First-principles data

formula, space group, theory, V/N [Å³ per atom]
Zr3V2As3, P4/nmm, r2SCAN+rVV10, 17.4